Computed values

Within r2SCAN+rVV10, fully quasi-harmonic, rock-salt SnAs (space group Fm-3m) is found to have a r2SCAN full-QHA average linear CTE at 300 K of 19.3 ppm/°C.